DFT results

- HfSiO4 (space group Cmmm), (010) surface, 13.0 Å film: r2SCAN meta-GGA valence band maximum below the vacuum level 7.5 eV
- LiO4I (space group I41/a), nanosheet, thickness of 2 layers: r²SCAN+D4 valence band maximum below the vacuum level 8.8 eV